Simulation summary

We ran r²SCAN on interstitially incorporated O close to where the SiO2 film meets the 4H-SiC(11-20) substrate (7.4 Å into 4H-SiC from interface 2, configuration with 1 C + 2 Si neighbours in the +2 state and 4 Si neighbours in the -2 state) (remark: one site in one model; one charge is only metastable; the same calculation in HSE06 missed its lab check) and found that its transition level above valence band of 4H-SiC (+1/0) is -0.03 eV and its transition level above valence band of 4H-SiC (0/-1) is 3.02 eV.
When the Si vacancy near the interface of an Al2O3 layer on 4H-SiC(0001) (depth 3.3 Å in 4H-SiC from interface 1, Si-face (0001) 4H-SiC/Al2O3, 4-fold C-coordinated site) is calculated with HISS (remark: one site in one model; one charge is only metastable; the same calculation in HSE06 missed its lab check), the transition level above valence band of 4H-SiC (-3/-4) is 3.76 eV.